First-principles data

In-Ga-Zn oxide (amorphous, 3:2:1 metal atomic ratio), O atom (bonded to 2 Ga and 1 Zn; 3.41 Å from the defect) at an O vacancy holding two H (charge +2; as one H on metal and a hydroxyl; the missing O was bonded to 2 In, 1 Ga and 1 Zn; nearest metals Zn at 1.8 Å, Ga at 1.9 Å, In at 2.8 Å, In at 2.8 Å and In at 3.2 Å) by DFT-r2SCAN (remark: not checked against measurements; a learned potential made the glass; without the cell's charged background, about 0.2 eV higher per unit of positive charge; with the core hole its sign may differ) → O 1s binding energy shift without final-state effects, relative to the O average in the defect-free film 0.60 eV, initial-state O 1s core-level binding energy shift relative to the same atom in the defect-free structure 0.05 eV
one Ca atom on free-standing monolayer 1H-MoS2 with a 21.8° tilt boundary of pentagons and heptagons, with Mo-Mo bonds, where it lands, in a periodic sheet of 120 atoms by r2SCAN+rVV10 (remark: the cell has a second, opposite boundary) → ε_HOMO relative to E_vac on the atom's side -5.01 eV, LUMO energy relative to the vacuum level on the atom's side -4.76 eV
rutile SnO2 (space group No. 136), Ga-H pair (Ga_Sn–H_i), charge 0, Cs symmetry, local vibrational mode: the highest of 4, mainly a stretch of O-H by DFT-r2SCAN → harmonic frequency ω 3450 1/cm, harmonic LVM frequency ω after D-for-H substitution at the defect 2511 1/cm, harmonic vibrational frequency with ¹⁸O substituted for ¹⁶O at an O site 0.98 Å from the defect H atom 3439 1/cm
tetragonal SrTiO3 (space group No. 140), substitutional Pt impurity at the Ti site, in the q = 0 charge state by DFT-r2SCAN (remark: such values missed their lab check) → ΔEB(O 1s) relative to the perfect crystal (initial state, mean of 6 atoms 2.0 Å from the defect centre) 0.56 eV
gas-phase ligand exchange W((CH3)3CN)2(N(CH3)2)2 + AlH3 → WH((CH3)3CN)2(N(CH3)2) + AlH2(N(CH3)2) by ωB97X-D3(BJ) → length of the reacting W–N bond in the first reactant 1.97 angstrom, BO_Mayer(W–N) of the reacting bond in reactant 1 1.06, Hirshfeld stockholder charge of the first reactant's tungsten atom 0.65 e, length of the reacting Al–H bond in the second reactant 1.59 angstrom, BO_Mayer(Al–H) of the reacting bond in reactant 2 0.95, Hirshfeld charge of the aluminum atom in the second reactant 0.49 e
ZrC (space group No. 225), vacancy-mediated migration of Pd, Zr-site substitutional–vacancy pair, vacancy also on the Zr site by DFT-r2SCAN → QTAIM (Bader) net atomic charge of Pd at the saddle point -0.20 e, magnetic moment of Pd at the transition state 0 μB, defect relaxation volume in the saddle-point configuration 1.6 Å3, minimum Pd-C distance at the transition state 2.30 angstrom
F-decorated V_O near the interface between the (100) face of orthorhombic Hf0.5Zr0.5O2 and amorphous SiO2, at a depth of 0.3 Å in orthorhombic Hf0.5Zr0.5O2, measured from interface 2 by DFT-HSE06 (remark: one site in one model; the defect moves or rebonds away from this site; includes a wider rearrangement of the stack; not checked against measurements) → binding energy (positive if bound) relative to interstitial F 5.9 Å into the amorphous SiO2 (Fermi level at the VBM of orthorhombic Hf0.5Zr0.5O2) 2.27 eV, binding energy (positive if bound) relative to interstitial F 5.9 Å into the amorphous SiO2 (Fermi level at mid-gap of orthorhombic Hf0.5Zr0.5O2) 2.27 eV, binding energy (positive if bound) relative to interstitial F 5.9 Å into the amorphous SiO2 (Fermi level at the CBM of orthorhombic Hf0.5Zr0.5O2) -1.79 eV
GaN (space group No. 216), (111)[11-2] shear loading, all other σij = 0 by DFT-PBEsol (remark: the same calculation in r2SCAN missed its lab check; another distortion may set in much earlier) → ideal shear strength (first maximum of the true stress) 16.1 GPa
MoS2, primary knock-on molybdenum atom, 2H, PKA with 6 S neighbours, 150 atoms, T = 0 K, r2SCAN+rVV10 lattice, direction [-0.32 1 -0.68 -0.47], 16° from the closest bond vector, passing 0.7 Å from the S atom 2.3 Å ahead, one run with E_PKA = 22.6 eV by RPBE on r2SCAN geometries (remark: not checked against measurements) → stored energy of the relaxed damage 5.85 eV
α-cristobalite SiO2(101) with 4.9 single silanols per nm², band of the O-H stretch of weakly hydrogen-bonded OH bonded to Si (the higher in wavenumber of 2 such; 2 modes per cell) at the reacting site before the step O-H* + Hf(NEt2)4 → O-Hf(NEt2)3* + HNEt2, 1.6 nm² cell by r2SCAN+rVV10 → average length of the bonds undergoing the stretching vibration 0.964 angstrom, longitudinal Cartesian force constant between the bonded atoms 48.9 eV/Å², hydrogen-to-oxygen distance in the hydrogen bond 2.55 angstrom
gaseous Co(iPr-amd)2⁺, cation of: bis(N,N'-diisopropylacetamidinato)cobalt by ωB97M-V//ωB97X-D3(BJ) → GS spin multiplicity 3
TaB2 (space group No. 191), vacancy-mediated migration of vanadium, Ta-site substitutional–vacancy pair, vacancy also on the Ta site by PBEsol on r2SCAN geometries (remark: not checked against measurements; activation energies built on it missed their lab check) → migration barrier within the (001) plane 5.93 eV, upper bound on the barrier to 3D long-range migration, Em 8.60 eV, energy of the highest solute–vacancy exchange transition state above the lowest-energy solute–vacancy pair 4.42 eV